Crystal	Space group	System	Method	Remark	Result
In2GaAl3As6	P3m1	neutral missing As atom (v_As) (site 2 of 6), 36-atom cell	r²SCAN	doubtful	total magnetic moment per cell 0.333 Bohr magnetons; largest on-site spin moment 0.037 Bohr magnetons
Mg2Cd2Zn3O7	R3m	neutral missing Cd atom (v_Cd) (site 2 of 2), 42-atom cell	r²SCAN+rVV10	doubtful: the moment doesn't fit the electron count, so bands are partly filled on this k-mesh	total magnetic moment per cell 1.752 Bohr magnetons; largest on-site spin moment 0.470 Bohr magnetons
CuInGeO4	Cc	Ga substituting for Ge (Ga_Ge), 1 in 4	MGGAC	-	total magnetic moment per cell 0.995 Bohr magnetons; largest on-site spin moment 0.341 Bohr magnetons
huanzalaite (magnesium tungsten oxide)	-	Rh substituting for W (Rh_W), 1 in 8	optB86b-vdW	-	total magnetic moment per cell 3 Bohr magnetons; largest on-site spin moment 1.244 Bohr magnetons
macedonite (PTO)	-	Si substituting for O (Si_O) (1-fold site), 1 in 18	r²SCAN+rVV10	-	total magnetic moment per cell 2 Bohr magnetons; largest on-site spin moment 0.521 Bohr magnetons
GeCu2O4	C2/c	Ag substituting for Cu (Ag_Cu), 1 in 8	r²SCAN	doubtful	total magnetic moment per cell 2 Bohr magnetons
ThCoSb	F-43m	neutral missing Th atom (v_Th), 48-atom cell	MGGAC	-	total magnetic moment per cell 3.988 Bohr magnetons; largest on-site spin moment 1.352 Bohr magnetons
TlBr	Cmcm	neutral Br vacancy, 24-atom cell	vdW-DF-cx	doubtful: the moment doesn't fit the electron count, so bands are partly filled on this k-mesh	total magnetic moment per cell 0.778 Bohr magnetons; largest on-site spin moment 0.244 Bohr magnetons
Hg3ZnTe4	R3m	vanadium substituting for Zn, 1 in 4	r²SCAN+rVV10	-	total magnetic moment per cell 2.926 Bohr magnetons; largest on-site spin moment 2.619 Bohr magnetons
Cu2MoO5	C2/m	neutral missing O atom (v_O) (1-fold site), 32-atom cell	r²SCAN+rVV10	-	total magnetic moment per cell 6 Bohr magnetons; largest on-site spin moment 0.625 Bohr magnetons
KMoPO5Cl	P4/nmm	Si substituting for P, 1 in 4	PBEsol	-	total magnetic moment per cell 3 Bohr magnetons
hexagonal delafossite ScCuO2	-	W substituting for Sc (W_Sc), 1 in 8	PBEsol	-	total magnetic moment per cell 3.001 Bohr magnetons; largest on-site spin moment 1.939 Bohr magnetons
Ba6ZrO8	I4/mmm	K substituting for Ba, 1 in 12	LDA	doubtful	total magnetic moment per cell 0.456 Bohr magnetons; largest on-site spin moment 0.037 Bohr magnetons
silicon dioxide	C2	vanadium substituting for Si (site 4 of 4), 12.5% V	TM	-	total magnetic moment per cell 1 Bohr magnetons; largest on-site spin moment 0.910 Bohr magnetons
SbTaO4	Pnna	N substituting for O (N_O) (2-fold site), 3.12% N	r²SCAN	-	total magnetic moment per cell 1 Bohr magnetons; largest on-site spin moment 0.685 Bohr magnetons
NbNi3Se4	P-43m	Cu substituting for Ni (Cu_Ni), 1 in 12	r²SCAN	-	total magnetic moment per cell 10.99 Bohr magnetons; largest on-site spin moment 0.805 Bohr magnetons
Zr2Ti2CrN5	R3m	neutral missing Zr atom (v_Zr) (site 2 of 2), 40-atom cell	r²SCAN+rVV10	doubtful	total magnetic moment per cell 10.17 Bohr magnetons
In2Al3P3As2	Cm	Sn substituting for P (Sn_P) (next to 4 Al), 11.1% Sn	PBEsol	doubtful	total magnetic moment per cell 0.277 Bohr magnetons; largest on-site spin moment 0.044 Bohr magnetons
Ba3Cr2S6	R-3c	neutral missing Cr atom (v_Cr) (site 2 of 2), 44-atom cell	r²SCAN+rVV10	not the ground state	total magnetic moment per cell 18 Bohr magnetons; largest on-site spin moment 2.877 Bohr magnetons
SrTlSCl	R3m	neutral Cl vacancy, 28-atom cell	LDA	doubtful: the moment doesn't fit the electron count, so bands are partly filled on this k-mesh	total magnetic moment per cell 0.750 Bohr magnetons; largest on-site spin moment 0.015 Bohr magnetons
La2BiFeO6	R3	neutral Bi-on-La antisite defect (Bi_La) (site 2 of 2), 30-atom cell	r²SCAN+rVV10	-	total magnetic moment per cell 15 Bohr magnetons; largest on-site spin moment 4.066 Bohr magnetons
MgCu2O4	Imma	N substituting for O (N_O) (next to 2 Cu and 2 Mg), 6.25% N	PBEsol	doubtful	total magnetic moment per cell 2.497 Bohr magnetons
BaGa4O7	Pmn2_1	Cd substituting for Ga (Cd_Ga) (site 1 of 2), 1 in 16	r²SCAN+rVV10	-	total magnetic moment per cell 1 Bohr magnetons; largest on-site spin moment 0.466 Bohr magnetons
BeLa3LuS7	P6_3	Sb substituting for S (Sb_S) (site 1 of 3), 1 in 14	SOGGA	-	total magnetic moment per cell 0.943 Bohr magnetons; largest on-site spin moment 0.224 Bohr magnetons
FeC6N6H8O2	C2/m	S substituting for N (S_N) (next to 2 C), 1 in 12	r²SCAN+rVV10	-	total magnetic moment per cell 9 Bohr magnetons; largest on-site spin moment 3.746 Bohr magnetons
double perovskite MgLa2GeO6	-	Ba substituting for La (Ba_La), 1 in 6	LDA	doubtful: the moment doesn't fit the electron count, so bands are partly filled on this k-mesh	total magnetic moment per cell 0.855 Bohr magnetons; largest on-site spin moment 0.144 Bohr magnetons
Ba2WO5	Pnma	Ru substituting for W, 1 in 4	r²SCAN	-	total magnetic moment per cell 2 Bohr magnetons
LiPbBr3	P21/m	Cu substituting for Pb, 1 in 6	r²SCAN	-	total magnetic moment per cell 1 Bohr magnetons; largest on-site spin moment 0.513 Bohr magnetons
CuGa4AlTe8	P-42m	Si substituting for Ga (Si_Ga), 1 in 8	HSE06	doubtful	total magnetic moment per cell 0.000 Bohr magnetons; largest on-site spin moment 0.000 Bohr magnetons
ilmenite-type sodium manganese trichloride	-	neutral missing Na atom (v_Na), 30-atom cell	rSCAN	-	total magnetic moment per cell 29 Bohr magnetons; largest on-site spin moment 4.512 Bohr magnetons
ScIn4GaN6	Cm	C substituting for N (C_N) (site 5 of 6), 1 in 18	LDA	-	total magnetic moment per cell 1 Bohr magnetons; largest on-site spin moment 0.330 Bohr magnetons
zinc blende SiGe	-	Nb substituting for Si (Nb_Si), 1 in 27	TASK	-	total magnetic moment per cell 1 Bohr magnetons; largest on-site spin moment 0.868 Bohr magnetons